* Cu3As2O8 in P-1, uniaxially strained by -1.5% along [100]: HSE06 hybrid DFT (remark: not the ground state) theoretical energy band gap 3.31 eV